DFT results

* OsTe₂Cl₁₂ [P1̄], 189Os nuclear gamma resonance (NGR) spectrum: r²SCAN+rVV10 electric quadrupole interaction parameter eQV_zz for osmium 22.42 mm/s, principal EFG component Vzz at the Os site 31.5 ×10²¹ V/m², EFG asymmetry parameter η at the Os site 0.68